Computed values

wolframite-type ScNbO4 (P2/c), +3% biaxial strain in the (001) plane, other dimensions held by r²SCAN → static dielectric constant κ 30.5
chalcopyrite-type CuPN2, uniaxial [001] strain of -3.6%, laterally clamped by r²SCAN → static dielectric constant κ 10.0